oxygen vacancy occupied by one hydrogen atom in amorphous InGaZnO4 (quench rate 3 K/ps), q = -1, H–Zn = 1.56 and 1.65 Å, nearest O at 2.25 Å from H / r2SCAN (remark: a learned potential made the glass; this method's wavenumbers just missed their lab check) / ω_max of H (harmonic): 1896 cm-1 / Bader charge of the hydrogen atom: -0.43 e